Simulation summary

Q: What does DFT (LDA) give for HfSi$_{5}$N$_{8}$ (Pm)?
A: The formation enthalpy is -1.41 eV/atom.

Task: estimate the DFT (LDA) result for Sn3SSeTe (P3m1).
Answer: formation enthalpy -0.48 eV/atom

Task: estimate the WC result for CuAu-ordered AgInSe$_{2}$.
Answer: formation enthalpy -0.36 eV/atom
In the lab, AgInSe2 (I-42d) shows a formation enthalpy of -241.8 kJ/mol.

Task: estimate the DFT (PBEsol) result for AuGaSeTe (R3m).
Answer: formation enthalpy -0.17 eV/atom

Q: What does PET-OMAD-S (machine-learned potential) give for ordered W$_{0.5}$Mo$_{0.5}$N (P3m1)?
A: The formation enthalpy is -0.50 eV/atom.

Task: estimate the MACE-MPA-0 (machine-learned potential) result for BaCa2Bi2 (Cmc21).
Answer: formation enthalpy -0.91 eV/atom

Task: estimate the DFT (PBEsol) result for the indium gallium selenide InGaSe$_{3}$ (R$\bar{3}$) (remark: doubtful: it includes the strain energy of another functional's geometry).
Answer: formation enthalpy -0.43 eV/atom

Q: What does TPSS give for Pt2PAsSe6 (Cm) (remark: doubtful: it includes the strain energy of another functional's geometry)?
A: The formation enthalpy is -0.09 eV/atom.